{"formula": "BiS4Sb", "sg": "Cm, No. 8", "xc": "HSE06+D3", "mean distance from Bi to its 5 nearest neighbours [Å]": 2.765, "mean distance from Sb to its 5 nearest neighbours [Å]": 2.690}